optB88-vdW//rev-vdW-DF2 predicts that Al(N(CH3)2)3I(a) → Al(N(CH3)2)3(a) + I(a) on Al-terminated D0_23-type ZrAl3(110) (remark: this method puts whole depositions too far uphill) has a reaction energy (each species adsorbed separately) of -0.56 eV.
r2SCAN+rVV10//rev-vdW-DF2 predicts that the reaction BH* → B* + H* on Rh(100) (remark: not checked against measurements) has a reaction energy (each species adsorbed separately) of -0.41 eV.
rev-vdW-DF2 gives loss of one H atom from adsorbed CH3N(CH2)CH2CH2N to the surface, forming CH2N(CH2)CH2CH2N* and H*, on Al-terminated Ni2Al3(10-11) (remark: not checked against measurements) a reaction energy (each species adsorbed separately) of -0.16 eV.
rev-vdW-DF2 gives the reaction Cu(Cp)* + H* → Cu* + CpH* on Al/Cu-terminated η2-CuAl(001) (axes b < c < a) (remark: this method puts whole depositions too far uphill) a reaction energy (each species adsorbed separately) of -0.15 eV.